Simulation summary

formula  symmetry  case  functional  remark  result
ZrSiO₄  I4₁/amd  O monovacancy, charge-state-specific ground-state geometry  HSE06  the supercell may bias an open shell's anisotropy; not checked against measurements  thermodynamic transition level ε(0/-1) relative to the valence band maximum at a hydrostatic volumetric strain of -1.5% 5.986 eV; thermodynamic transition level ε(0/-1) relative to the valence band maximum at a hydrostatic volumetric strain of +1.5% 5.842 eV; Fermi level above E_V at which the stable charge state changes between 0 and -1, with -2% biaxial strain in the (001) plane 6.014 eV; Fermi level above E_V at which the stable charge state changes between 0 and -1, with +2% biaxial strain in the (001) plane 5.803 eV; Fermi level above E_V at which the stable charge state changes between 0 and -1, for the lowest-energy defect orientation at -1% strain under uniaxial stress along [100] 5.914 eV; Fermi level above E_V at which the stable charge state changes between 0 and -1, for the lowest-energy defect orientation at +1% strain under uniaxial stress along [100] 5.864 eV
4H-SiC  -  substitutional Mg on the Si site, charge-state-specific ground-state geometry  HSE06  not checked against measurements  thermodynamic transition level ε(0/-1) relative to the valence band maximum at a hydrostatic volumetric strain of -1.5% 0.786 eV; thermodynamic transition level ε(0/-1) relative to the valence band maximum at a hydrostatic volumetric strain of +1.5% 0.776 eV; Fermi level above E_V at which the stable charge state changes between 0 and -1, with -2% biaxial strain in the (001) plane 0.797 eV; Fermi level above E_V at which the stable charge state changes between 0 and -1, with +2% biaxial strain in the (001) plane 0.606 eV; Fermi level above E_V at which the stable charge state changes between 0 and -1, for the lowest-energy defect orientation at -1% strain under uniaxial stress along [100] 0.711 eV; Fermi level above E_V at which the stable charge state changes between 0 and -1, for the lowest-energy defect orientation at +1% strain under uniaxial stress along [100] 0.698 eV
β-Si₃N₄  -  Si–O complex (Si(N)–Oᵢ), charge-state-specific ground-state geometry  HSE06  not checked against measurements  thermodynamic transition level ε(-1/-3) relative to the valence band maximum at a hydrostatic volumetric strain of -1.5% 4.769 eV; thermodynamic transition level ε(-1/-3) relative to the valence band maximum at a hydrostatic volumetric strain of +1.5% 4.911 eV; Fermi level above E_V at which the stable charge state changes between -1 and -3, with -2% biaxial strain in the (001) plane 4.663 eV; Fermi level above E_V at which the stable charge state changes between -1 and -3, with +2% biaxial strain in the (001) plane 4.966 eV; Fermi level above E_V at which the stable charge state changes between -1 and -3, for the lowest-energy defect orientation at -1% strain under uniaxial stress along [100] 4.747 eV; Fermi level above E_V at which the stable charge state changes between -1 and -3, for the lowest-energy defect orientation at +1% strain under uniaxial stress along [100] 4.778 eV
wurtzite AlN  P6₃mc  Ge–N complex (Ge(Al)–Nᵢ), charge-state-specific ground-state geometry  HSE06  not checked against measurements  thermodynamic transition level ε(+1/0) relative to the valence band maximum at a hydrostatic volumetric strain of -1.5% 1.885 eV; thermodynamic transition level ε(+1/0) relative to the valence band maximum at a hydrostatic volumetric strain of +1.5% 1.936 eV; Fermi level above E_V at which the stable charge state changes between +1 and 0, with -2% biaxial strain in the (001) plane 1.937 eV; Fermi level above E_V at which the stable charge state changes between +1 and 0, with +2% biaxial strain in the (001) plane 1.821 eV; Fermi level above E_V at which the stable charge state changes between +1 and 0, for the lowest-energy defect orientation at -1% strain under uniaxial stress along [100] 1.906 eV; Fermi level above E_V at which the stable charge state changes between +1 and 0, for the lowest-energy defect orientation at +1% strain under uniaxial stress along [100] 1.884 eV
C  Fd3̄m  B–H complex (B(C)–Hᵢ), charge-state-specific ground-state geometry  HSE06  the pair may not be bound  thermodynamic transition level ε(-1/-2) relative to the valence band maximum at a hydrostatic volumetric strain of -1.5% 5.104 eV; thermodynamic transition level ε(-1/-2) relative to the valence band maximum at a hydrostatic volumetric strain of +1.5% 5.042 eV; E_v-referenced -1/-2 charge-state transition energy at -2% biaxial strain in the (001) plane, most favourable orientation 4.980 eV; Fermi level above E_V at which the stable charge state changes between -1 and -2, for the lowest-energy defect orientation at -1% strain under uniaxial stress along [110] 5.012 eV; Fermi level above E_V at which the stable charge state changes between -1 and -2, for the lowest-energy defect orientation at +1% strain under uniaxial stress along [110] 4.959 eV
ZnGaInO₄  P2/m  Sn–vacancy complex (Sn(Ga)–V(O)), cation-ordered cell, minimum-energy defect configuration for every charge state  HSE06  the pair may not be bound; its two charges lie on unlike sites or axes; not checked against measurements  thermodynamic transition level ε(+3/+1) relative to the valence band maximum at a hydrostatic volumetric strain of -1.5% 1.010 eV; thermodynamic transition level ε(+3/+1) relative to the valence band maximum at a hydrostatic volumetric strain of +1.5% 1.294 eV; Fermi level above E_V at which the stable charge state changes between +3 and +1, with -2% biaxial strain in the (001) plane 1.218 eV; Fermi level above E_V at which the stable charge state changes between +3 and +1, with +2% biaxial strain in the (001) plane 1.152 eV; Fermi level above E_V at which the stable charge state changes between +3 and +1, at -1% strain under uniaxial stress along [100] 1.135 eV; Fermi level above E_V at which the stable charge state changes between +3 and +1, at +1% strain under uniaxial stress along [100] 1.166 eV
α-Al₂O₃  -  Co at an interstitial site, charge-state-specific ground-state geometry  HSE06  the supercell may bias an open shell's anisotropy; not checked against measurements  thermodynamic transition level ε(+2/+1) relative to the valence band maximum at a hydrostatic volumetric strain of -1.5% 3.519 eV; thermodynamic transition level ε(+2/+1) relative to the valence band maximum at a hydrostatic volumetric strain of +1.5% 3.619 eV; Fermi level above E_V at which the stable charge state changes between +2 and +1, with -2% biaxial strain in the (001) plane 3.513 eV; Fermi level above E_V at which the stable charge state changes between +2 and +1, with +2% biaxial strain in the (001) plane 3.375 eV; Fermi level above E_V at which the stable charge state changes between +2 and +1, at -1% strain under uniaxial stress along [100] 3.564 eV; Fermi level above E_V at which the stable charge state changes between +2 and +1, at +1% strain under uniaxial stress along [100] 3.534 eV
monoclinic Ga₂O₃  -  N–vacancy complex (N(O)–V(Ga)), charge-state-specific ground-state geometry  HSE06  the supercell may bias an open shell's anisotropy; its two charges lie on unlike sites or axes; not checked against measurements  thermodynamic transition level ε(+4/+3) relative to the valence band maximum at a hydrostatic volumetric strain of -1.5% 1.681 eV; thermodynamic transition level ε(+4/+3) relative to the valence band maximum at a hydrostatic volumetric strain of +1.5% 1.846 eV; Fermi level above E_V at which the stable charge state changes between +4 and +3, with -2% biaxial strain in the (001) plane 1.564 eV; Fermi level above E_V at which the stable charge state changes between +4 and +3, with +2% biaxial strain in the (001) plane 1.885 eV; Fermi level above E_V at which the stable charge state changes between +4 and +3, at -1% strain under uniaxial stress along [100] 1.751 eV; Fermi level above E_V at which the stable charge state changes between +4 and +3, at +1% strain under uniaxial stress along [100] 1.775 eV
monoclinic HfO2  P21/c  vanadium (V, which isn't a vacancy) on Hf's site, in its lowest form at each charge  HSE06  the supercell may bias an open shell's anisotropy; not checked against measurements  thermodynamic transition level ε(+1/0) relative to the valence band maximum at a hydrostatic volumetric strain of -1.5% 1.566 eV; thermodynamic transition level ε(+1/0) relative to the valence band maximum at a hydrostatic volumetric strain of +1.5% 1.631 eV; Fermi level above E_V at which the stable charge state changes between +1 and 0, with -2% biaxial strain in the (001) plane 1.795 eV; Fermi level above E_V at which the stable charge state changes between +1 and 0, with +2% biaxial strain in the (001) plane 1.518 eV; Fermi level above E_V at which the stable charge state changes between +1 and 0, at -1% strain under uniaxial stress along [100] 1.622 eV; Fermi level above E_V at which the stable charge state changes between +1 and 0, at +1% strain under uniaxial stress along [100] 1.558 eV
cubic BAs  F-43m  As on B's site next to interstitial H, in its lowest form at each charge  HSE06  not checked against measurements  thermodynamic transition level ε(+1/0) relative to the valence band maximum at a hydrostatic volumetric strain of -1.5% 1.548 eV; thermodynamic transition level ε(+1/0) relative to the valence band maximum at a hydrostatic volumetric strain of +1.5% 1.563 eV; E_v-referenced +1/0 charge-state transition energy at -2% biaxial strain in the (001) plane, most favourable orientation 1.402 eV; E_v-referenced +1/0 charge-state transition energy at +2% biaxial strain in the (001) plane, most favourable orientation 1.350 eV; Fermi level above E_V at which the stable charge state changes between +1 and 0, for the lowest-energy defect orientation at -1% strain under uniaxial stress along [110] 1.477 eV; Fermi level above E_V at which the stable charge state changes between +1 and 0, for the lowest-energy defect orientation at +1% strain under uniaxial stress along [110] 1.507 eV
diamond cubic Si  Fd-3m  Ge on Si's site next to a vacancy of Si, in its lowest form at each charge  HSE06  the spin is unsure  thermodynamic transition level ε(+1/0) relative to the valence band maximum at a hydrostatic volumetric strain of -1.5% 0.035 eV; thermodynamic transition level ε(+1/0) relative to the valence band maximum at a hydrostatic volumetric strain of +1.5% 0.270 eV; E_v-referenced +1/0 charge-state transition energy at +2% biaxial strain in the (001) plane, most favourable orientation 0.041 eV; Fermi level above E_V at which the stable charge state changes between +1 and 0, for the lowest-energy defect orientation at -1% strain under uniaxial stress along [110] 0.010 eV
MgO  Fm-3m  B on Mg's site next to N on O's site, in its lowest form at each charge  HSE06  not checked against measurements  thermodynamic transition level ε(0/-2) relative to the valence band maximum at a hydrostatic volumetric strain of -1.5% 6.320 eV; thermodynamic transition level ε(0/-2) relative to the valence band maximum at a hydrostatic volumetric strain of +1.5% 6.126 eV; E_v-referenced 0/-2 charge-state transition energy at -2% biaxial strain in the (001) plane, most favourable orientation 6.312 eV; E_v-referenced 0/-2 charge-state transition energy at +2% biaxial strain in the (001) plane, most favourable orientation 5.950 eV; Fermi level above E_V at which the stable charge state changes between 0 and -2, for the lowest-energy defect orientation at -1% strain under uniaxial stress along [110] 6.236 eV; Fermi level above E_V at which the stable charge state changes between 0 and -2, for the lowest-energy defect orientation at +1% strain under uniaxial stress along [110] 6.125 eV